Computed values

near-interface O vacancy in GeO2/Ge(001), interface 1, depth 0.4 Å into a-GeO2, 2 germanium neighbors by HSE06 (remark: one site in one model; one charge is only metastable; not converged with the cell's size; this method missed its lab check) => trap energy E_T − E_V for the +2/0 transition, with respect to the a-GeO2 valence band 3.25 eV, CTL (+2/0) depth below the a-GeO2 CBM 1.94 eV
CuAu-I ordered InGaAs2 (P-4m2), Pt migration by the interstitial mechanism, an ordered alloy, path: the lowest for long-range travel, charge 0 by HSE06 (remark: a rival form or path lies close; not checked against measurements) => lowest principal value of the elastic dipole difference, saddle point minus orientation-averaged ground state (positive = expansive) -4.1 eV, intermediate principal value of the saddle-point elastic dipole tensor relative to the orientation-averaged ground state (positive = expansive) -0.4 eV, maximum eigenvalue of the elastic dipole difference P_saddle − ⟨P_gs⟩, with ⟨ ⟩ the average over orientations (positive = expansive) 2.8 eV
clean θ-TaN(0001) slab terminated in Ta, ordered monolayer of the carboxylic acid C5H10O2 (R-COOH → RCOO* + ½ H2, R = butyl), 3.84 molecules/nm², 2 per cell by rev-vdW-DF2 (remark: this kind of calculation missed its lab check; such changes were mostly too negative; a carboxylate has bent over, and binds through its carbon too) => work-function modification Δϕ due to the coating -2.26 eV
SiO2(101) (α-cristobalite, 4.9 single silanols/nm²), band of the symmetric Si-Cl stretch of Cl bonded to Si (one mode per cell) at the reacting site after the step O-SiMe3* + SiCl4 → O-SiCl3* + SiMe3Cl (earlier: SiMe3(NMe2) binds at O-H and loses NMe2 as HNMe2), cell area 1.6 nm² by PBEsol (remark: such values missed their lab check in r2SCAN+rVV10; the product may have lower forms; less sure, as it couples to atoms that were held) => ω_harm 441 cm-1
amorphous InZnO_x (In/Zn = 5/1), O atom (bonded to 4 In; 3.23 Å from the defect) at an O vacancy holding one H (charge -1; as H on metal; the missing O was bonded to 3 In; nearest metals In at 1.9 Å, In at 2.0 Å, In at 3.4 Å, In at 3.5 Å and Zn at 3.5 Å) by LAK on r²SCAN geometries (remark: such values missed their lab check; a learned potential made the glass; it may ionize in a larger cell; metals trap two of the electrons, and in HSE06 such forms are almost never as stable as charge +1) => ¹⁷O quadrupole coupling constant (C_Q) 2.69 MHz
Si(100)-2×1 fully terminated by H–Si–Si–H dimers, reaction Si-H* + SiH2(NHtBu)2 → Si-SiH2(NHtBu)* + tBuNH2 (ligand exchange on a hydrogen-ended surface), 1.18 nm² supercell by r²SCAN+rVV10 => zero-point energy correction to the adsorption energy before reaction 0.00 eV, reaction zero-point energy change ΔZPE (infinitely separated reactants to infinitely separated products) 0.08 eV
TiC (Fm-3m), Ar trapped at a vacancy of C, Ar next to 6 Ti and 12 C by r²SCAN (remark: rough, from a coarse k-mesh) => Ω_rel 11.7 Å3
HfO2(-111) (monoclinic, hydroxylated, 2.3 terminal OH nm⁻² + 2.3 bridging OH nm⁻²), surface Hf atom (bonded to 6 O, and to O of the adsorbate; 1.6 Å below the adsorbate-free surface's top heavy atom) beside the adsorbed product of the step O-H* + VOCl3 → O-VOCl2* + HCl, coverage = 0.76/nm2 by PBEsol ΔSCF on r²SCAN+rVV10 geometries (remark: its lab check passed, but had no case like this; the product may have lower forms; less sure for a transition metal in a compound) => ΔE_B(Hf 4f7/2) relative to the substrate line 0.11 eV
silicon carbide (SiC) (P63mc), B on Si's site at the Si core of the Frank partial of vacancy type, 4H polytype, b = 1/4[0001], line direction ⟨11-20⟩, fault plane (0001), lowest-energy core found, one defect every 12.3 Å along the line by r²SCAN => B nearest-neighbour distance at the dislocation core (q = +1) 1.59 Å, Löwdin charge on B at the dislocation core in charge state +1 0.19 e, separation between the most favourable binding site and the centre of the dislocation core in charge state +1 4.1 Å, Voronoi excess volume, before segregation, of its most favourable core site at charge +1 13.7 %
TiSi2(001) (Strukturbericht C54, clean surface), C atom (bonded to 3 H and C; one of 6 alike) of intact adsorbed Ti(OiPr)4, coverage = 0.64/nm2 by PBEsol ΔSCF on r²SCAN+rVV10 geometries (remark: its lab check passed, but had no case like this; the thin slab distorts; the surface is metastable, as it has a lower form; the hole is probably overscreened in this small cell; a charge-transfer final state, so the main line may lie higher) => C 1s core-level binding energy relative to E_F (calibrated against one experimental peak) 285.29 eV
substitutional Co on the Sc site at the Al3Sc(111)/Ti(0001) coincidence interface, most stable site, 1 solute atom per 0.87 nm² of interface area, commensurate at 1:4 surface cells, rotation 0°, ε(Ti) = -1.6% and -1.6% by r²SCAN (remark: an idealized interface, with no sites tried inside the Ti) => smallest Co-Al spacing around the Co solute 2.51 Å, smallest Co-Ti spacing around the Co solute 3.19 Å, Hirshfeld magnetic moment of the Co solute 1.19 μB, V_Voronoi of the Co solute 15.4 Å3
hafnium monocarbide (HfC) (Fm-3m), diffusion of interstitial B, exposed to B2H6 and H2 at 1 bar each, extrapolated from infinite dilution, ignoring compound formation by RPBE + harmonic transition-state theory on rescaled r²SCAN geometries and vibrations (remark: not checked against measurements) => log10 P (permeability in atoms/m/s, T = 100 °C) -18.2, log10 P (permeability in atoms/m/s, T = 400 °C) 2.2, log10 P (permeability in atoms/m/s, T = 800 °C) 11.8
amorphous LaAlO3, one N2 molecule, at one cell's bottleneck, in a ring of 2 Al, 2 La and 4 O atoms, centred 1.54 Å from the nearest atom of the undisturbed glass, closest contact N to O 2.32 Å, at the transition state by r²SCAN+rVV10 (remark: a learned potential made the glass; bonds of the glass change; a lower path may be missing) => ω_harm of the guest (highest mode, fixed host) 2330 cm-1, 2nd highest harmonic frequency of the guest (host atoms fixed) 420 cm-1, harmonic vibrational frequency of the guest's 3rd highest mode with the glass atoms frozen 330 cm-1, ω_harm of the guest (4th highest mode, fixed host) 220 cm-1, ω_harm of the guest (5th highest mode, fixed host) 180 cm-1
Zr on one top-plane Si site of the Si-terminated MnP-type RhSi(011) surface, indexed with b < a < c by r²SCAN+rVV10 on rescaled rev-vdW-DF2 geometries (remark: the same calculation in rev-vdW-DF2 missed its lab check on pure metals; reference state: a whole plane shifted sideways, so it may depend on the slab's size) => segregation energy relative to the equivalent site 4.2 Å below the surface (negative if this site is favored) -1.18 eV
bilayer of GaSe-type GaInS2 (S-In-Ga-S from the bottom) on HfSe2 in AbC CbbC stacking, stacking listed bottom to top, anions in uppercase, layers strained to a common in-plane lattice constant by HSE06-D3(BJ) on r²SCAN+rVV10 geometries (remark: not checked against measurements) => potential step (top vacuum minus bottom vacuum) 445.0 mV
heavily lead-doped InP (F-43m, 1.2×10²¹ dopant atoms/cm³ on 6.25% of the indium sites), periodic doping, neutral charge state, lattice vectors held at pristine r2SCAN+rVV10 values, SOC off by HSE06 on r²SCAN geometries (remark: not checked against measurements; its carriers are neither clearly free nor bound) => net magnetisation per impurity atom 1 μB, Pb magnetic moment 0.16 μB, local magnetic moment on the neighbors of Pb 0.42 μB
amorphous In-Ga-Zn oxide (In:Ga:Zn = 1:3:6), Ga atom (bonded to 4 O; 2.80 Å from the defect) at interstitial H (charge -1; as a hydroxyl; nearest metals Zn at 2.4 Å, Ga at 2.4 Å, Ga at 2.6 Å, Ga at 2.8 Å and Zn at 3.1 Å) by LAK on r²SCAN geometries (remark: such values missed their lab check; a learned potential made the glass; metals trap two of the electrons, and in HSE06 such forms are almost never as stable as charge +1) => C_Q(⁷¹Ga) -18.6 MHz
gaseous Ti(tBu)(OMe)3⁺, doublet, cation of: (tert-butyl)trimethoxotitanium by ωB97X-D3(BJ) => net atomic charge of titanium in the Hirshfeld scheme 0.66 e, Hirshfeld partial charge of the t-Bu group 0.48 e, net Hirshfeld charge per methoxo group -0.05 e, Hirshfeld ρ_s(Ti) 0.22, Hirshfeld spin density on the tert-butyl group 0.78, net Hirshfeld spin per methoxy fragment 0
near-interface O vacancy at SiO2 on fully relaxed Si0.75Ge0.25(001), interface 1, depth 3.1 Å into a-SiO2, 2 silicon neighbors by HISS (remark: one site in one model; one charge is only metastable; the same calculation in HSE06 missed its lab check) => (+1/0) charge transition level above the VBM of Si0.75Ge0.25 -2.33 eV
aqueous conversion of [Te(C2HO4)(OH)3] (seesaw, singlet, ligand bound by 1 carboxyl O, protonated at carboxyl O) to [Te(C2O4)(OH)2] (seesaw, singlet, ligand bound by 2 carboxyl O), balanced by liquid water; ligand, in any protonation state: oxalate by ωB97M-V/SMD//B3LYP-D4 with no outer waters (remark: not checked against measurements) => ΔG° at 25 °C 2.9 kJ/mol
tetragonal (P42/nmc) ZrO2 with N on 3.12% and Cl on 3.12% of the anion sites, no applied stress or strain, modeled with a Zr32O60N2Cl2 cell by r²SCAN (remark: the same calculation in r2SCAN+rVV10 missed its lab check; the tetragonal cell is distorted, and is tetragonal only on average) => energy relative to the polar o-phase (Pca2_1) 25.8 meV per formula unit
Ti5Si3 deposition via 5 Ti(CH3)Cl3(g) + 24 SiH2Cl2(g) → Ti5Si3(s) + 21 SiHCl3(g) + 11 H2(g) + 5 CH4(g) by rev-vdW-DF2 (remark: this method missed its lab check, putting depositions too far uphill) => reaction energy without zero-point or thermal corrections -4.79 eV, ΔG_rxn (200 °C, each gas at 1 bar) -7.00 eV, ΔG_rxn (300 °C, each gas at 1 bar) -7.45 eV, ΔG_rxn (400 °C, each gas at 1 bar) -7.92 eV
amorphous In-Ga-Zn oxide (In:Ga:Zn = 3:2:1), O atom (neighbours Ga at 1.81 Å (which has 4 O), In at 2.11 Å (5 O), In at 2.16 Å (6 O)), defect-free, quenched sample 3, 1 eV broadening, energy scale calibrated to ZnO's measured peak by r²SCAN with half a core hole (remark: not checked against measurements; a learned potential made the glass) => oxygen K-edge photoabsorption cross section at peak 1 of 3 0.94 Mb, oxygen K-edge photoabsorption cross section at peak 2 of 3 1.09 Mb, σ_abs at the 3rd of 3 O K-edge peaks 1.03 Mb
O vacancy–NH complex near the amorphous SiO2/amorphous InGaZnO4 interface (model 2), within non-crystalline InGaZnO4, 2.3 Å from interface no. 1 by r²SCAN (remark: one site in one model; a metastable level in HSE06; the glass itself may hold the carrier; the passivant doesn't stay bonded at the defect; the defect moves or rebonds away from this site; includes a wider rearrangement of the stack; an unsure charge correction; the same calculation in HSE06 missed its lab check) => trap energy E_T − E_V for the +5/+4 transition, with respect to the a-InGaZnO4 valence band 0.98 eV, trap energy E_T − E_V for the +4/+3 transition, with respect to the a-InGaZnO4 valence band 0.39 eV